DFT results

[SiF(OH)4]− in water (trigonal bipyramid, spin singlet) was studied in ωB97M-V/SMD//B3LYP-D4 with no outer waters, where its intrinsic atomic orbital (IAO) charge of the Si atom equals 1.91 e, its fluorine ligand partial charge from intrinsic atomic orbital analysis equals -0.68 e, its average net charge per OH⁻ ligand from IAO population analysis equals -0.56 e and its intrinsic atomic orbital (IAO) charge of the most positive hydrogen equals 0.398 e. Within ωB97M-V/SMD//B3LYP-D4 with no outer waters, [SiF4(H2O)2] dissolved in water (octahedral, S = 0) is found to have an intrinsic atomic orbital (IAO) charge of the Si atom of 2.03 e, an average net charge per F ligand from IAO population analysis of -0.63 e, a mean IAO partial charge on the H₂O ligands of 0.24 e and an intrinsic atomic orbital (IAO) charge of the most positive hydrogen of 0.455 e. [Si(C2H4NO2)2(OH)2] dissolved in water (octahedral, singlet, ligand bound by 2 amine N and 2 carboxyl O; ligand, in any protonation state: glycinate) was studied in ωB97M-V/SMD//B3LYP-D4 with no outer waters, where its intrinsic atomic orbital (IAO) charge of the Si atom equals 1.79 e, its mean intrinsic atomic orbital charge per glycinate ligand equals -0.34 e, its average net charge per OH⁻ ligand from IAO population analysis equals -0.55 e and its intrinsic atomic orbital (IAO) charge of the most positive hydrogen equals 0.398 e. [SiF2(OH)3]− in water (trigonal bipyramid, spin singlet) was studied in ωB97M-V/SMD//B3LYP-D4 with no outer waters, where its intrinsic atomic orbital (IAO) charge of the Si atom equals 1.95 e, its average net charge per F ligand from IAO population analysis equals -0.67 e, its average net charge per OH⁻ ligand from IAO population analysis equals -0.54 e and its intrinsic atomic orbital (IAO) charge of the most positive hydrogen equals 0.401 e. aqueous [Si(C9H6NO)(OH)3] (trigonal bipyramidal, singlet, ligand bound by 1 phenolic O and 1 ring N; ligand, in any protonation state: 8-hydroxyquinolinate) was studied in ωB97M-V/SMD//B3LYP-D4 with no outer waters, where its intrinsic atomic orbital (IAO) charge of the Si atom equals 1.86 e, its intrinsic atomic orbital charge on the 8-hydroxyquinolinate ligand equals -0.29 e, its average net charge per OH⁻ ligand from IAO population analysis equals -0.52 e and its intrinsic atomic orbital (IAO) charge of the most positive hydrogen equals 0.411 e.